DFT results

Compound & Space group & Theory & Compression modulus [GPa] \\
\hline
Na2MgZrSe4 & P2/m & DFT-PBEsol & 44 \\
lanthanum copper ruthenium germanide LaCuRuGe2 & F222 & DFT-r2SCAN & 107 \\
Au2In intermetallic & Cmc21 & PET-OMAD-S (machine-learned potential) & 104 \\
Ta2TiVFe2 & C2/m & PET-OMat-S (machine-learned potential) & 188 \\